Calculated properties

DFT-r2SCAN run on hexagonal C2LiNbS2TaZr (space group P63mc) finished: mass density = 6.91 g/cc, energy above the convex hull of competing phases = 77 meV per atom, E_coh per atom = 6.49 eV atom⁻¹, electronic DOS g(EF) = 0.44 per eV per atom
DFT-PBEsol run on orthorhombic Al3Pd (space group Cmcm) finished: mass density = 4.94 g/cc, energy above the convex hull of competing phases = 35 meV per atom, electronic DOS g(EF) = 0.30 per eV per atom; vs observed: Al3Pd (phase not stated): density 4.583 g/cm³ (X-ray)
DFT-r2SCAN run on hexagonal InLuN2Zr2 (space group P63/mmc) finished: mass density = 8.63 g/cc, energy above the convex hull of competing phases = 40 meV per atom, E_coh per atom = 6.08 eV atom⁻¹, electronic DOS g(EF) = 0.51 per eV per atom
DFT-r2SCAN run on monoclinic AlGa2O12Sb2Ta (space group P2/c) finished: mass density = 6.93 g/cc, energy above the convex hull of competing phases = 25 meV per atom, E_coh per atom = 5.34 eV atom⁻¹
r2SCAN+rVV10 run on rhombohedral B32CsN8O8Ti28 (space group R-3m) finished: mass density = 4.39 g/cc, energy above the convex hull of competing phases = 27 meV per atom, E_coh per atom = 6.86 eV atom⁻¹, electronic DOS g(EF) = 0.16 per eV per atom
r2SCAN+rVV10 run on monoclinic Cs3CuS4Si2Te2 (space group C2/c) finished: mass density = 3.89 g/cc, energy above the convex hull of competing phases = 78 meV per atom, E_coh per atom = 3.72 eV atom⁻¹
r2SCAN+rVV10 run on orthorhombic AlInLa2O6 (space group Cmc21) finished: mass density = 5.98 g/cc, energy above the convex hull of competing phases = 171 meV per atom, E_coh per atom = 6.30 eV atom⁻¹
DFT-r2SCAN run on rhombohedral Cu3S3SeTa (space group R3m) finished: mass density = 5.37 g/cc, energy above the convex hull of competing phases = -1 meV per atom, E_coh per atom = 4.56 eV atom⁻¹
r2SCAN+rVV10 run on monoclinic niobium(IV) chloride (space group C2/m) finished: mass density = 3.21 g/cc, energy above the convex hull of competing phases = -16 meV per atom, E_coh per atom = 4.02 eV atom⁻¹; vs observed: density 3.2 g/cm³ (monoclinic, 298 K)
r2SCAN+rVV10 run on LiInGeSe4 (space group I-4) finished: mass density = 4.52 g/cc, energy above the convex hull of competing phases = 8 meV per atom, E_coh per atom = 3.44 eV atom⁻¹
DFT-r2SCAN run on Li2Cu2SiTe3Se (space group Pnma) finished: mass density = 4.94 g/cc, energy above the convex hull of competing phases = 62 meV per atom, E_coh per atom = 3.28 eV atom⁻¹
DFT-r2SCAN run on tetragonal GePt2 (space group I4/mmm) finished: mass density = 15.23 g/cc, energy above the convex hull of competing phases = 82 meV per atom, E_coh per atom = 5.41 eV atom⁻¹, electronic DOS g(EF) = 0.29 per eV per atom
DFT-r2SCAN run on rhombohedral AlN8Sc7 (space group R-3m) finished: mass density = 4.29 g/cc, energy above the convex hull of competing phases = 60 meV per atom, E_coh per atom = 6.43 eV atom⁻¹
DFT-r2SCAN run on hexagonal Ba6Ga2Ir (space group P-62m) finished: mass density = 5.58 g/cc, energy above the convex hull of competing phases = 111 meV per atom, E_coh per atom = 3.01 eV atom⁻¹, electronic DOS g(EF) = 0.69 per eV per atom
DFT-r2SCAN run on monoclinic HfMn2N3 (space group C2/m) finished: mass density = 8.47 g/cc, energy above the convex hull of competing phases = 73 meV per atom, E_coh per atom = 5.54 eV atom⁻¹, electronic DOS g(EF) = 0.15 per eV per atom
DFT-r2SCAN run on CoRu7 (space group P-6m2) finished: mass density = 12.07 g/cc, energy above the convex hull of competing phases = 77 meV per atom, E_coh per atom = 6.02 eV atom⁻¹, electronic DOS g(EF) = 0.98 per eV per atom
DFT-r2SCAN run on Lu2Ti2O5Se2 (space group I4/mmm) finished: mass density = 6.68 g/cc, energy above the convex hull of competing phases = 14 meV per atom, E_coh per atom = 6.44 eV atom⁻¹
DFT-r2SCAN run on hexagonal CSi3W2Zr3 (space group P63/mcm) finished: mass density = 8.92 g/cc, energy above the convex hull of competing phases = 4 meV per atom, E_coh per atom = 6.80 eV atom⁻¹, electronic DOS g(EF) = 0.50 per eV per atom
r2SCAN+rVV10 run on hexagonal SeTe3W2 (space group P63/mmc) finished: mass density = 9.35 g/cc, energy above the convex hull of competing phases = 34 meV per atom, E_coh per atom = 4.71 eV atom⁻¹
DFT-r2SCAN run on orthorhombic LaGaO3 (space group Pnma) finished: mass density = 7.18 g/cc, energy above the convex hull of competing phases = -15 meV per atom, E_coh per atom = 6.00 eV atom⁻¹; vs observed: density 7.208 g/cm³ (perovskite, from unit-cell volume)
r2SCAN+rVV10 run on tetragonal silver bismuth disulfide (space group P4/mmm) finished: mass density = 7.22 g/cc, energy above the convex hull of competing phases = 102 meV per atom, E_coh per atom = 3.20 eV atom⁻¹, electronic DOS g(EF) = 0.19 per eV per atom; vs observed: AgBiS2 (matildite, P-3m1): density 6.9 g/cm³
DFT-r2SCAN run on CuTi5Te10 (space group Cm) finished: mass density = 5.98 g/cc, E_coh per atom = 3.87 eV atom⁻¹, electronic DOS g(EF) = 0.467 per eV per atom
DFT-r2SCAN run on La5NiBi2 (space group Pnma) finished: mass density = 7.50 g/cc, E_coh per atom = 4.38 eV atom⁻¹, electronic DOS g(EF) = 0.533 per eV per atom
DFT-r2SCAN run on monoclinic Al2Ti (space group C2/m) finished: mass density = 3.58 g/cc, E_coh per atom = 4.40 eV atom⁻¹, electronic DOS g(EF) = 0.386 per eV per atom; vs observed: Al2Ti (I41/amd): density 3.512 g/cm³ (X-ray density)